{"formula": "tetragonal Sr2HfSnO6", "sg": "#87", "case": "pressure: 6 GPa", "xc": "DFT (PBE)", "remark": "doubtful", "hole eff. mass (directional harmonic avg.) [m₀]": 2.166}
{"formula": "Sr2AlSbO6", "sg": "Fm-3m", "case": "+1.5% uniaxial strain along [110]", "xc": "LAK", "me* [m₀]": 0.32}
{"formula": "wurtzite CdS", "sg": "P63mc", "xc": "SCAN", "computed lowest direct band-gap energy E_dir [eV]": 1.548, "experimental value": "band gap 2.5 eV (wurtzite)"}
{"formula": "tetragonal Sr2IrNiO6", "sg": "#87", "xc": "DFT (PBE)", "largest single-site spin moment (m_max) [μ_B]": 1.699}
{"formula": "CuPt-type InGaAs2", "case": "(0001) in-plane biaxial strain of +3%", "xc": "PBE+D3(BJ)", "remark": "doubtful: the gap is so narrow that the bands may be crossed or inverted", "computed electronic band gap [eV]": 0.1, "experimental value": "Ga0.5In0.5As (alloy): band gap 0.8 eV (polycrystal, 100 K, direct, n = 5e16 to 2.5e18 cm-3, photoconductivity)"}
{"formula": "monoclinic SnZn3Se3Te", "sg": "#6", "xc": "rVV10", "E_form [eV/atom]": -0.5}
{"formula": "spinel Y2CdS4", "sg": "#227", "xc": "r²SCAN+D3(BJ)-ATM", "remark": "without LO-TO splitting", "highest optical phonon frequency at Γ [cm⁻¹]": 341}
{"formula": "orthorhombic NiPdSi2", "sg": "#31", "xc": "MACE-MPA-0 (machine-learned potential)", "shear modulus (VRH average) [GPa]": 66.63, "Young's modulus E in the Hill approximation [GPa]": 175.4}
{"formula": "BiSbS2", "sg": "P3m1", "xc": "PET-MAD-S 1.6 (machine-learned potential)", "remark": "doubtful: it includes the strain energy of another functional's geometry", "E_form [eV/atom]": -0.2}
{"formula": "NbO2", "sg": "I41/amd", "case": "-1.5% biaxial strain in the (001) plane", "xc": "WC", "N(E) within ~0.2 eV of EF [states/eV per atom]": 0.222}
{"formula": "trigonal MgZn2O3", "sg": "#156", "xc": "DFT (PBEsol)", "D_calc [g/cm³]": 4.739, "average nearest-neighbor distance ⟨dNN⟩ [Å]": 1.972, "lattice parameter a [Å]": 3.236, "cell length c [Å]": 15.70, "average distance from the O site to its 4 nearest neighbors [Å]": 1.975}
{"formula": "rock salt germanium selenide", "sg": "#225", "xc": "DFT (PBEsol)", "shear modulus (VRH average) [GPa]": 50.16, "Young's modulus E in the Hill approximation [GPa]": 120.7, "elastic tensor component C11 [GPa]": 190.2, "elastic tensor component C12 [GPa]": 6.46, "elastic tensor component C44 [GPa]": 32.63}
{"formula": "FeCoMn2", "sg": "F-43m", "case": "+2% biaxial strain in the (111) plane", "xc": "DFT (PBE)", "lattice parameter a [Å]": 5.731, "D_calc [g/cm³]": 7.933, "average nearest-neighbor distance ⟨dNN⟩ [Å]": 2.426, "shortest center-to-vertex distance in the Mn coordination polyhedron [Å]": 2.422, "longest Mn bond length in the first coordination shell [Å]": 2.501, "perpendicular strain ε⊥ along the (111) normal [%]": -0.979}
{"formula": "BaSi", "sg": "Cmcm", "case": "at 1 GPa", "xc": "DFT (PBE)", "N(E) within ~0.2 eV of EF [states/eV per atom]": 0.316}
{"formula": "orthorhombic InPbI3", "sg": "#63", "xc": "DFT (r2SCAN)", "mean electronic dielectric constant ε∞": 6.399, "n_avg (long-wavelength limit, mean over directions)": 2.530}
{"formula": "rock salt titanium nitride", "sg": "#225", "case": "+2% [001] uniaxial strain", "xc": "PET-OMat-S (machine-learned potential)", "minimum optical phonon frequency ω_min at the Γ point (imaginary modes negative) [cm⁻¹]": 435.5}